Calculated properties

gas-phase dissociation Hthd⁻ → thd⁻ + H, parent molecule: 2,2,6,6-tetramethyl-3,5-heptanedione (enol), thd: the neutral radical of the 2,2,6,6-tetramethyl-3,5-heptanedionato ligand / ωB97M-V//ωB97X-D3(BJ) (remark: not checked against measurements; more diffuse functions might bind the anion more; the ion is at best metastable; a dipole-bound anion wouldn't show in this basis) / dissociation energy at 0 K 1.35 eV
wurtzite Al0.67Sc0.33N alloyed with Lu at 12.5% of the cation sites, no applied stress, one SQS realization with cell contents Al26Sc16Lu6N48 / r²SCAN+rVV10 / mass density ρ 4.485 g cm⁻³ / effective polar phonon frequency perpendicular to c 583 cm⁻¹ / effective frequency of polar phonons polarized along c 440 cm⁻¹
N at the Σ5 (310)[001] symmetric tilt grain boundary in fcc Rh, 1.09 solute atoms per nm² / RPBE (remark: the same calculation in r2SCAN missed its lab check) / segregation energy at the most stable site, relative to the most stable site in bulk Rh (negative = bound) -1.18 eV
N2O on Ir(111) / detailed balance with unit sticking on r²SCAN+rVV10//rev-vdW-DF2 (remark: the same calculation in rev-vdW-DF2 missed its lab check on binding energies) / desorption rate constant at 200 °C, log10(k/s⁻¹) 8.5 / desorption rate constant at 300 °C, log10(k/s⁻¹) 9.8 / desorption rate constant at 400 °C, log10(k/s⁻¹) 10.7
amorphous InGaZnO4 quenched at 3 K/ps, O atom (bonded to 1 In, 1 Ga and 1 Zn at 1.81 to 2.16 Å), defect-free, melt-quenched sample 3 / LAK on r²SCAN geometries (remark: such values missed their lab check; a learned potential made the glass) / NQCC C_Q for ¹⁷O 5.06 MHz
Si (silicon), F interstitial neighboring a substitutional Zn impurity, charge 0, spin 1/2, about Cs symmetry, nucleus: Zn with 1 F at 2.07 Å and 3 Si at 2.32 to 2.51 Å, part of the defect, 2.51 Å from the atom with the most spin / r²SCAN on HSE06 geometries / ⁶⁷Zn electric quadrupole coupling e²qQ/h -46.4 MHz / net spin within the atom's Voronoi cell 0.115 electrons
aqueous conversion of [Au(C2O4)(H2O)2]⁺ (square planar, singlet, ligand bound by 2 carboxyl O) to [Au(C2HO4)(OH)(H2O)2]⁺ (square planar, singlet, ligand bound by 1 carboxyl O, protonated at carboxyl O), balanced by liquid water; ligand, in any protonation state: oxalate / LC-ωPBE-D3(BJ)/SMD//B3LYP-D4 with no outer waters (remark: not checked against measurements) / standard Gibbs energy change at 25 °C 17.0 kJ/mol
substitutional defect C_Se in an unsupported 1T-HfSe2 sheet one monolayer thick / r²SCAN+rVV10 (remark: a shallow level, mostly set by the cell's size; depends on the cell's size; one charge is never the lowest in HSE06 (negative U); such values missed their lab check) / (−1/−2) double acceptor level above the valence band 0.49 eV / (−1/−2) double acceptor level below the conduction band 0.47 eV / defect level ε(-1/-2) with respect to the vacuum level -5.41 eV
hydroxyl-covered (0001) face of hexagonal La2O3 with an areal density of 10.0 OH nm⁻², reaction O-H* + AlMe2(OiPr) → O-AlMe(OiPr)* + CH4 (first ligand exchange), surface cell area 1.20 nm² / r²SCAN+rVV10 / change in activation energy on including ZPE, with the adsorbed state as the initial state -0.07 eV / zero-point vibrational contribution to the energy of the activated complex, relative to the separated reactants -0.05 eV / zero-point vibrational contribution to ΔE_ads in the pre-reaction state 0.02 eV / change in zero-point energy from the separated reactants to the separated products 0.02 eV
wurtzite AlN with Zn on 18.8% of the cation sites and compensating vacancies on 6.25% of the N sites, cell relaxed to zero stress, single Al39Zn9N45 SQS, all units switched together via the layered hexagonal phase / r2SCAN meta-GGA (remark: the same calculation in r2SCAN+rVV10 missed its lab check; real films switch at far lower fields) / intrinsic coercive field for forward switching, from the steepest slope of the energy path 29.7 MV/cm / intrinsic coercive field for backward switching, from the steepest slope of the energy path 27.8 MV/cm
polar orthorhombic (Pca21) Hf0.5Zr0.5O2 with In on 12.5% of the cation sites and compensating vacancies on 3.12% of the O sites, stress-free, one quasi-random Hf14Zr14In4O62 cell / HSE06 hybrid DFT (remark: not checked against measurements) / arithmetic mean of the Voigt and Reuss bulk moduli 188 GPa / polycrystalline shear modulus in the Hill approximation 85 GPa
clean CuO(111), reaction Cu* + BCl3(g) → [1 B in Cu's place, with 1 Cl adsorbed]* + CuCl2(g) at a top Cu atom (originally bonded to 3 O), surface unit cell of 1.39 nm² / r²SCAN+rVV10 (remark: not checked against measurements; r2SCAN+rVV10 distorts this crystal's cell) / energy change of the conversion reaction -1.41 eV
gas-phase insertion Si(CH3)3(N(CH3)2) + SiF2 → CH3N(CH3)Si(CH3)2SiF2CH3 / ωB97X-D3(BJ) / internuclear separation of the reacting Si–C bond in the first reactant 1.87 Å / Mayer bond index for the Si-C bond that reacts in the first reactant 1.13 / Hirshfeld atomic charge on silicon in reactant 1 0.41 e
ZnO (zinc oxide), Mn-on-Zn substitution, net spin moment: 4 μB for charge +1, 5 μB for charge 0 / HSE06 + one-dimensional multiphonon theory (remark: the carrier changes its orbital on the way; from an extrapolated curve; such values missed their lab check badly, and real capture can be far faster) / direct MPE hole capture cross section at 300 K (initial charge 0) 1.1e-14 cm² / direct MPE hole capture cross section at 150 K (initial charge 0) 1.8e-14 cm² / direct MPE hole capture cross section at 450 K (initial charge 0) 7.7e-15 cm² / Cp (300 K, direct multiphonon capture, defect charge q = 0 before capture) 9.7e-08 cm³/s / Ea(σp) near 300 K, q = 0 before capture -0.02 eV
OH-terminated amorphous SiO2 (4.1 OH/nm²), reaction O-H* + SiH4 → O-SiH3* + H2 (first ligand exchange), surface cell area 1.45 nm² / ωB97M-V//r²SCAN+rVV10 (remark: r2SCAN+rVV10 missed its lab check on barriers; one patch of a glass that a learned potential made) / activation energy from the adsorbed state 1.82 eV / ETS − E(separated reactants) 1.45 eV / reverse reaction barrier relative to the adsorbed product state 2.33 eV / overall reaction barrier, maximum energy rise from any state to a subsequent state, including product desorption 1.82 eV
gaseous Si(NMe2)3(NEtMe) / PBE0-D3(BJ) / magnitude of the dipole moment 0.08 D / ε_HOMO -5.83 eV / calculated ΔE_HOMO-LUMO 5.58 eV / zero-point vibrational energy 947.3 kJ/mol / molar entropy under standard conditions of pressure, 298 K 595 J/(mol K) / harmonic wavenumber of the most intense infrared absorption 2972 cm⁻¹